GGA-PBE predicts that triclinic ZrHfTi2O8 [P-1, #2] (+2% biaxial strain in the (001) plane) has a cell length a of 4.878 Å, a unit-cell edge length b of 5.775 Å, a unit-cell edge length c of 5.631 Å, a mass density of 5.663 g/cc, a mean nearest-neighbour distance of 1.992 Å and a shortest Ti–neighbor distance in the first coordination shell of 1.969 Å.
SevenNet-0 (machine-learned potential) gives Cd3Cu4O7 [Imm2] a V/N of 12.3 Å3/atom.
HSE06@PBE gives orthorhombic Cs2Au2I3Cl3 [Fmm2, #42] (-1.2% uniaxial strain along [001]) a calculated E_g of 1.10 eV.
GGA-PBEsol predicts that Sc4TiN4P [Cm] (-4.5% biaxial strain in the (100) plane) has a V/N of 11.3 Å3/atom.
mBJ predicts that YScIn2N4 [Pmm2] (+1.6% uniaxial strain along [100], other dimensions held) (remark: doubtful) has a hole conductivity effective mass (directional harmonic mean) of 0.784 m_0.
GGA-PBE predicts that orthorhombic Fe2NbGe2 [Pbcm, #57] has a formation energy of -0.18 eV atom⁻¹.
GGA-PBE gives delta-Ni2Al3 a near-Fermi-level density of states (DOS, window half-width ≈ 0.2 eV) of 0.269 states/eV per atom, a direction-averaged Drude plasma frequency of 5.333 eV, an ab-plane unscreened plasma frequency of 5.681 eV, a bare c-axis plasma frequency ω_p,c of 4.557 eV, a ρ × λ (directional average) of 13.48 10⁻¹⁶ Ω m² and a basal-plane resistivity scaling figure of merit (ρ_0λ) of 11.94 10⁻¹⁶ Ω m².
GGA-PBE gives ScAg2 [I4/mmm] a cell length a of 3.566 Å, a unit-cell edge length c of 8.977 Å, a mass density of 7.585 g/cc and a mean nearest-neighbour distance of 2.930 Å. In the lab, ScAg2 (I4/mmm) shows a = 3.519, c = 8.992 Å (MoSi2 type).